Simulation summary

| formula | case | method | remark | shortest Hf-O bond distance [Å] | longest Hf–O bond [Å] | distance from surface Hf to the bonded N atom of the adsorbate [Å] |
|---|---|---|---|---|---|---|
| hydroxylated monoclinic ($\bar{1}$11) HfO$_{2}$ with surface densities of 2.3 × 10¹⁴ cm⁻² terminal OH, 2.3 × 10¹⁴ cm⁻² bridging OH and 2.3 × 10¹⁴ cm⁻² H$_{2}$O | surface Hf atom (bonded to 6 O, and to N of the adsorbate; 1.9 Å below the adsorbate-free surface's top heavy atom) beside reacted Sn(NMe2)4 (turned into C8H25N4Sn (with H from the slab, on Hf and O)), surface concentration Γ = 0.76 nm⁻² | r2SCAN+rVV10 | other products may be lower | 2.05 | 2.19 | 2.48 |